Calculations on an O atom (in C3H8O3V; bonded to V; accepting an H bond from O) of the adsorbed product of the step O-VO(OiPr)2* + H2O → O-VO(OH)(OiPr)* + iPrOH (earlier: VO(OiPr)3 binds at O-H and loses OiPr as iPrOH) on SiO₂(101) (α-cristobalite, single SiOH: 4.9 nm⁻²) (coverage 0.61 per nm²) with PBEsol ΔSCF on r²SCAN+rVV10 geometries (remark: its lab check passed, but had no case like this; the product may have lower forms) yield a binding energy E_b of the oxygen 1s level with respect to the vacuum level of the surface without adsorbates (calibrated to one measured line) of 537.00 eV and an O 1s binding energy shift relative to the substrate peak of -0.94 eV.